First-principles data

formula, case, functional, remark, ⟨d⟩ of the stretching bonds [Å]
α-cristobalite SiO2(101) with 4.9 single silanols per nm², "band of the N-N stretch of NH bonded to Hf and N (mixed with the symmetric N-C stretch of CH3 bonded to N; rock of CH3 bonded to N; one mode per cell) at the reacting site after the step O-HfCl3* + Me2NNH2 → O-HfCl2(NHNMe2)* + HCl (earlier: HfCl4 binds at O-H and loses Cl as HCl), 1.6 nm² cell", rev-vdW-DF2, the product may have lower forms, 1.422